We ran r2SCAN + Landauer transport on Ti-for-Si substitution at the (011) twin boundary of MnP-structure NiSi (boundary loaded with 1.51 solute atoms per nm²) (remark: this method missed its lab check on pure metals' clean boundaries; the solute hardly binds there; the solute's site lies off the boundary plane; may not be converged) and found that its increase in resistance-area product over the clean boundary is 0.060 fΩ m², its Sharvin-corrected specific resistance is 1.90 fΩ m², its 1 − T̄ (T̄ = mean electron transmission probability) is 51.7 % and its G/A (Landauer) is 0.2719 ×10¹⁵ S/m².
When the W-doped Σ9 (114)[1-10] symmetric tilt grain boundary in fcc Rh (replacing Rh, 3.26 solute atoms per nm²) is calculated with LAK + Landauer transport (remark: the same calculation in r2SCAN missed its lab check on pure metals' clean boundaries; may not be converged), the increase in resistance-area product over the clean boundary is 0.103 fΩ m², the Sharvin-corrected specific resistance is 0.502 fΩ m², the 1 − T̄ (T̄ = mean electron transmission probability) is 54.5 % and the G/A (Landauer) is 1.086 ×10¹⁵ S/m².
We ran r2SCAN + Landauer transport on interstitial F at the (112)[1-10] symmetric tilt grain boundary in θ-CuAl2 (1.21 solute atoms per nm²) (remark: this method missed its lab check on pure metals' clean boundaries; may include another fault beside the boundary; a lower structure may exist; may not be converged) and found that its increase in resistance-area product over the clean boundary is 0.12 fΩ m², its Sharvin-corrected specific resistance is 0.708 fΩ m², its 1 − T̄ (T̄ = mean electron transmission probability) is 41.3 % and its G/A (Landauer) is 0.5837 ×10¹⁵ S/m².
When the Si-decorated Σ3(110) twist GB in bcc-W (replacing W, 2.35 solute atoms per nm²) is calculated with PBEsol + spin-orbit coupling + Landauer transport (remark: the same calculation in r2SCAN missed its lab check on pure metals' clean boundaries; the functionals differ widely on the added resistance; may not be converged), the increase in resistance-area product over the clean boundary is 0.050 fΩ m², the Sharvin-corrected specific resistance is 1.70 fΩ m², the 1 − T̄ (T̄ = mean electron transmission probability) is 56.0 % and the G/A (Landauer) is 0.3300 ×10¹⁵ S/m².
When Mo substituting for Sc at the Σ11 (113)[1-10] symmetric tilt grain boundary of L1₂ Al3Sc (boundary loaded with 0.9 solute atoms per nm²) is calculated with LAK + Landauer transport (remark: the same calculation in r2SCAN missed its lab check on pure metals' clean boundaries; may not be converged), the increase in resistance-area product over the clean boundary is 0.020 fΩ m², the Sharvin-corrected specific resistance is 1.79 fΩ m², the 1 − T̄ (T̄ = mean electron transmission probability) is 50.6 % and the G/A (Landauer) is 0.2821 ×10¹⁵ S/m².
We ran PBEsol + Landauer transport on N impurity at the (111) Σ7 twist grain boundary in fcc Cu (interstitial site, solute coverage 2.58 atoms/nm²) (remark: the same calculation in r2SCAN missed its lab check on pure metals' clean boundaries; may not be converged) and found that its increase in resistance-area product over the clean boundary is 0.411 fΩ m², its Sharvin-corrected specific resistance is 0.517 fΩ m², its 1 − T̄ (T̄ = mean electron transmission probability) is 36.6 % and its G/A (Landauer) is 0.7067 ×10¹⁵ S/m².
We ran r2SCAN + Landauer transport on Cl impurity at the hcp Ru (20-21)[1-210] symmetric tilt GB (replacing Ru, 1.39 solute atoms per nm²) (remark: this method missed its lab check on pure metals' clean boundaries; may not be converged) and found that its increase in resistance-area product over the clean boundary is 0.076 fΩ m², its Sharvin-corrected specific resistance is 0.542 fΩ m², its 1 − T̄ (T̄ = mean electron transmission probability) is 44.9 % and its G/A (Landauer) is 0.8280 ×10¹⁵ S/m².
We ran r2SCAN + Landauer transport on the Zn-decorated Σ3(110) twist GB in bcc-Mo (replacing Mo, 2.37 solute atoms per nm²) (remark: this method missed its lab check on pure metals' clean boundaries; may not be converged) and found that its increase in resistance-area product over the clean boundary is 0.168 fΩ m², its Sharvin-corrected specific resistance is 0.928 fΩ m², its 1 − T̄ (T̄ = mean electron transmission probability) is 51.8 % and its G/A (Landauer) is 0.5578 ×10¹⁵ S/m².
When Ti on the Si site at the Σ5 (310)[001] symmetric tilt GB in CaF₂-type CoSi2 (boundary loaded with 1.12 solute atoms per nm²) is calculated with LAK + Landauer transport (remark: the same calculation in r2SCAN missed its lab check on pure metals' clean boundaries; a lower structure may exist; may not be converged), the increase in resistance-area product over the clean boundary is 0.24 fΩ m², the Sharvin-corrected specific resistance is 2.71 fΩ m², the 1 − T̄ (T̄ = mean electron transmission probability) is 68.1 % and the G/A (Landauer) is 0.2512 ×10¹⁵ S/m².
When the O-doped Σ9 (114)[1-10] symmetric tilt grain boundary in fcc Ir (replacing Ir, 3.19 solute atoms per nm²) is calculated with PBEsol + spin-orbit coupling + Landauer transport (remark: the same calculation in r2SCAN missed its lab check on pure metals' clean boundaries; a lower structure may exist; may not be converged), the increase in resistance-area product over the clean boundary is 0.154 fΩ m², the Sharvin-corrected specific resistance is 0.739 fΩ m², the 1 − T̄ (T̄ = mean electron transmission probability) is 59.0 % and the G/A (Landauer) is 0.7988 ×10¹⁵ S/m².